Computed values

The (11-20) surface plane of Ge2Te3 in R-3m (4.1 Å thick) was studied in WC (remark: doubtful: it includes the strain energy of another functional's geometry), where its surface energy per unit area equals 0.31 J/m2. The (110) surface plane of Fe3CoPt4 in P4/mmm (3.8 Å thick) was studied in DFT (PBEsol), where its net spin moment equals 1.65 Bohr magnetons per atom. The (001) surface plane of Ca4FeO5 in I4/m (9.4 Å thick) was studied in TASK, where its maximum site-projected spin moment equals 3.727 μB. The (11-20) surface plane of MnHgTe2 in R-3m (5.7 Å thick) was studied in DFT (PBEsol), where its net spin moment equals 0.78 Bohr magnetons per atom. A vanadium atom occupying a Cr lattice site in K2MgH4Cr2O10 in P-1 (1/6 substitution) was studied in DFT (r2SCAN) (remark: doubtful: the cell isn't fully relaxed), where its calculated max. energy gap near E_F equals 2.520 eV and its calculated energy gap between occupied and unoccupied states equals 0.602 eV. Within DFT (r2SCAN), Ga_Al in Sr3Al2Sn4 in C2/m (1/6 substitution) is found to have an energy of substitution of -0.08 eV. Within PBEsol+DMFT, a (0001) film of Co2Si3 (about 9 Å thick, with Al for the outermost Si) is found to have a maximum PM-phase persistent d-shell moment of 0.062 μB, a max. instantaneous d moment of 1.305 μB and a quasiparticle mass renormalization of 1.168. V_Ga^{×} in RuCoGa2 in Fm-3m (32-atom supercell) was studied in DFT (r2SCAN), where its electronic density of states near the Fermi level (within about 0.4 eV) equals 0.778 states/eV per atom. Na2InGaS4 in I-4 was studied in DFT (PBEsol), where its direction-averaged hole mass m_h (harmonic mean) equals 0.636 mₑ, its modulus of rigidity (Hill average) equals 10.32 GPa, its Hill-averaged Young's modulus equals 27.96 GPa, its elastic stiffness coefficient c11 equals 68.10 GPa, its elastic stiffness coefficient c12 equals 28.96 GPa and its elastic stiffness coefficient c13 equals 30.41 GPa. Within MS-PBEl, H_i^{×} in MoRuIrO6 in P3m1 (36-atom supercell, elemental reference states) (remark: doubtful: it includes the strain energy of another functional's geometry) is found to have an E_form of 1.37 eV. FeW3 in Fm-3m was studied in PET-OMat-S (machine-learned potential), where its K_0 equals 241 GPa. The (100) surface plane of WPd2 in Immm (4.1 Å thick) was studied in DFT (PBEsol), where its surface energy per unit area equals 2.65 J/m2. A (100) film of BaZn2InSn (slab thickness of about 9 Å, indexed in the ordered cell, In atoms nearest the surface replaced with Ga) was studied in vdW-DF-C09, where its work function Φ equals 3.12 eV. Pb3Sn2Se2Te3 in C2/m was studied in DFT (r2SCAN), where its mean atomic volume equals 31.6 Å³/atom. V_Pt^{×} (5-fold site) in Ca2Pt3PdSi4 in C222 (30-atom supercell, elemental reference states) was studied in DFT (r2SCAN) (remark: doubtful), where its E_form equals 3.37 eV. Lu_Nb in wolframite-type indium niobate (1/4 substitution) was studied in DD-RSH-CAM (remark: doubtful), where its calculated max. energy gap near E_F equals 3.428 eV.